Calculated properties

Crystal  Symmetry  System  Functional  Surface energy [J/m²]
Na₃LuBi₂Te₆  C2/m  (112̄) slab  r2SCAN+rVV10  0.50